First-principles data

With DFT-r2SCAN, we obtain for Sc-substituted wurtzite AlN (20.8% cation-site substitution) (stress-free, one quasi-random Al38Sc10N48 cell, uniform polarization reversal through the layered hexagonal structure) (remark: the same calculation in r2SCAN+rVV10 missed its lab check; real films switch at far lower fields) an intrinsic coercive field from the path's steepest slope (forward) of 21.2 MV/cm and an intrinsic coercive field from the path's steepest slope (backward) of 21.2 MV/cm.
Calculations on polar orthorhombic (Pca21) HfO2 with Ti on 6.25% of the cation sites ((001) film at -1% biaxial strain, one quasi-random Hf30Ti2O64 cell, uniform polarization reversal with oxygen crossing the cation planes, through Pbcm) with r2SCAN+rVV10 (remark: this method missed its lab check; real films switch at far lower fields) yield an intrinsic coercive field from the path's steepest slope (forward) of 17.9 MV/cm and an intrinsic coercive field from the path's steepest slope (backward) of 17.9 MV/cm.
With DFT-PBEsol, we obtain for polar orthorhombic ZrO2 (space group Pca2_1) with 6.25% of the cations replaced by Y and 6.25% by Ta ((001) film at -2% biaxial strain, one quasi-random Zr28Y2Ta2O64 cell, uniform polarization reversal with the polar and spacer layers swapping roles) (remark: the same calculation in r2SCAN+rVV10 missed its lab check; real films switch at far lower fields) an intrinsic coercive field from the path's steepest slope (forward) of 9.6 MV/cm and an intrinsic coercive field from the path's steepest slope (backward) of 10.1 MV/cm.
With DFT (LDA), we obtain for polar orthorhombic (Pca21) HfO2 with Ce on 12.5% of the cation sites, with the dopants clustered on neighbouring sites (stress-free, Hf28Ce4O64 cell, uniform polarization reversal through the tetragonal structure) (remark: the same calculation in r2SCAN+rVV10 missed its lab check; real films switch at far lower fields) an intrinsic coercive field from the path's steepest slope (forward) of 12.8 MV/cm and an intrinsic coercive field from the path's steepest slope (backward) of 12.9 MV/cm.
Calculations on wurtzite GaN ((0001) film at +1% biaxial strain, uniform polarization reversal through the layered hexagonal structure) with r2SCAN+rVV10 (remark: this method missed its lab check; real films switch at far lower fields) yield an intrinsic coercive field from the path's steepest slope (forward) of 43.3 MV/cm and an intrinsic coercive field from the path's steepest slope (backward) of 43.3 MV/cm.
Calculations on vacancy-compensated Sr-doped Pca2₁ HfO2, Sr on 3.12% of cation sites and vacancies on 1.56% of O sites ((001) film at -3% biaxial strain, one quasi-random Hf31SrO63 cell, uniform polarization reversal through the tetragonal structure) with DFT-PBEsol (remark: the same calculation in r2SCAN+rVV10 missed its lab check; real films switch at far lower fields) yield an intrinsic coercive field from the path's steepest slope (forward) of 17.0 MV/cm and an intrinsic coercive field from the path's steepest slope (backward) of 8.8 MV/cm.
Calculations on Hf0.5Zr0.5O2, polar orthorhombic phase (Pca21) ((001) film at -3% biaxial strain, one quasi-random Hf16Zr16O64 cell, uniform polarization reversal through the tetragonal structure) with DFT-r2SCAN (remark: the same calculation in r2SCAN+rVV10 missed its lab check; real films switch at far lower fields) yield an intrinsic coercive field from the path's steepest slope (forward) of 16.7 MV/cm and an intrinsic coercive field from the path's steepest slope (backward) of 16.5 MV/cm.
Calculations on polar orthorhombic (Pca21) Hf0.5Zr0.5O2 with Ce on 6.25% of the cation sites ((111) film at 0% biaxial strain, one quasi-random Hf15Zr15Ce2O64 cell, uniform polarization reversal through the tetragonal structure) with DFT (LDA) (remark: the same calculation in r2SCAN+rVV10 missed its lab check; real films switch at far lower fields) yield an intrinsic coercive field from the path's steepest slope (forward) of 11.4 MV/cm and an intrinsic coercive field from the path's steepest slope (backward) of 11.6 MV/cm.